According to r2SCAN meta-GGA, TiSi2 (Strukturbericht C54), (131) twin boundary, B on Si site (substituting on the most compressed Si site, one solute atom per 0.73 nm², with a the shortest axis and c the longest) (remark: not checked against measurements; the solute relaxes over 1 Å off that site) has a segregation energy E_seg (zero: solute substituting in bulk TiSi2, negative: bound) of -0.80 eV.